Simulation summary

With GGA-PBEsol, we obtain for Ta4Re3Ir (Pmmm) a B0 of 299 GPa. Calculations on ZrRuCoGa (F-43m) with GGA-PBEsol yield a B0 of 200 GPa. Calculations on MnCoSi2 (No. 12) with MACE-MPA-0 (machine-learned potential) yield a B0 of 257 GPa. Calculations on CaLaAgTe3 (P21/m) with GGA-PBEsol yield a B0 of 40 GPa. Calculations on Pt5Sn (No. 12) with MACE-MPA-0 (machine-learned potential) yield a B0 of 207 GPa. With SevenNet-l3i5 (machine-learned potential), we obtain for Zr3IrNi2Zn3 (P-62m) a B0 of 129 GPa. With HSE, we obtain for LaScGa2 (No. 123) a B0 of 67 GPa. Calculations on MnFe2Ni (No. 166) with MEAM (force field) yield a B0 of 166 GPa. Calculations on MnFeCo6Ni6 (No. 174) with SevenNet-0 (machine-learned potential) yield a B0 of 156 GPa. With PET-OMat-S (machine-learned potential), we obtain for TaNb2Al9 (No. 12) a B0 of 125 GPa. With GGA-PBEsol, we obtain for Pt8Sn (No. 139) a B0 of 262 GPa. Calculations on MnGa3 (No. 136) with MACE-MPA-0 (machine-learned potential) yield a B0 of 85 GPa. Calculations on YSc3Al2N6 (No. 8) with r²SCAN yield a B0 of 206 GPa. With r²SCAN, we obtain for Sc6Pd2GaSn3 (No. 107) a B0 of 79 GPa. Calculations on Cu2InSi (P21/m) with MACE-MPA-0 (machine-learned potential) yield a B0 of 79 GPa. Calculations on YTiPt (P-62m) with SevenNet-l3i5 (machine-learned potential) yield a B0 of 111 GPa. With PET-OMAD-S (machine-learned potential), we obtain for Sc3AsSe2 (No. 12) a B0 of 86 GPa. Calculations on MgRh2 (No. 194) with PET-OMAD-S (machine-learned potential) yield a B0 of 172 GPa. With SevenNet-l3i5 (machine-learned potential), we obtain for Hf3Co2PtGe3 (No. 38) a B0 of 170 GPa. Calculations on Ti3Co3Pt2Al2 (No. 12) with PET-OMat-S (machine-learned potential) yield a B0 of 162 GPa. Calculations on KGeF2Cl (No. 11) with r²SCAN yield a B0 of 13 GPa. Calculations on TiAgIn (No. 12) with PET-OMat-S (machine-learned potential) yield a B0 of 86 GPa. With PET-OMat-S (machine-learned potential), we obtain for ZrPt6Ag (No. 123) a B0 of 202 GPa. With MACE-MPA-0 (machine-learned potential), we obtain for RbInBr2 (No. 15) (remark: doubtful: it relaxed to a cell whose proportions differ from the given one's by over 8%) a B0 of 10 GPa.